Calculated properties

methylated amorphous SiO2 with 2.8 Si-CH3/nm² and 1.4 OH/nm² (model of SiOCH), reaction O-H* + SiMe3(OMe) → O-SiMe3* + MeOH (SiMe3(OMe) = methoxytrimethylsilane), cell footprint 1.45 nm²
functional: r2SCAN+rVV10
remark: one patch of a glass that a learned potential made; the slab may have a lower form
Bader charge of the reacting H atom at the transition state: 0.65 e
Bader charge of the reacting Si atom at the transition state: 3.02 e

a-Si3N4 surface bearing 4.3 NH2 groups and 4.3 NH groups per nm², reaction N-H* + MoCl5 → N-MoCl4* + HCl at a full inhibitor layer of 2,2,6,6-tetramethyl-3,5-heptanedione (enol) (bound by Hthd + NH2* → C11H19O2* + NH3; 1.7 per nm²), less one molecule per cell,, cell footprint 1.16 nm²
functional: r2SCAN+rVV10
remark: an unconfirmed saddle; one patch of a glass that a learned potential made; the reference layer relaxed to a lower form; the slab has a lower form
Bader charge of the reacting H atom at the transition state: 0.45 e
Bader charge of the reacting Mo atom at the transition state: 2.12 e
Bader charge of the reacting Cl atom at the transition state: -0.68 e

a-HfO2 (6.7 OH/nm²), reaction O-H* + Hf(MeCp)2Me(OMe) → O-Hf(MeCp)2(OMe)* + CH4 (Hf(MeCp)2Me(OMe) = methoxo(methyl)bis(methylcyclopentadienyl)hafnium) at a full inhibitor layer of bis(dimethylamino)dimethylsilane (bound by SiMe2(NMe2)2 + H* → SiC4H12N* + C2H7N; 1.7 per nm²), less one molecule per cell,, cell footprint 1.19 nm²
functional: r2SCAN+rVV10
remark: a spectator ligand has slipped on or left its metal; one patch of a glass that a learned potential made
Bader charge of the reacting H atom at the transition state: 0.49 e
Bader charge of the reacting Hf atom at the transition state: 2.42 e
Bader charge of the reacting C atom at the transition state: -0.49 e

hydroxylated monoclinic ZrO2(-111), with 4.5 bridging OH per nm², reaction [C4H8O]H* + Hf(NMe2)4 → [C4H8O]Hf(NMe2)3* + HNMe2 (Hf(NMe2)4 = tetrakis(dimethylamido)hafnium) at a full inhibitor layer of butanal (bound by butanal + H* → C4H9O*; 3.0 per nm²), 1.33 nm² cell
functional: r2SCAN+rVV10
Bader charge of the reacting H atom at the transition state: 0.60 e
Bader charge of the reacting O atom at the transition state: -1.18 e
Bader charge of the reacting Hf atom at the transition state: 2.45 e
Bader charge of the reacting N atom at the transition state: -1.25 e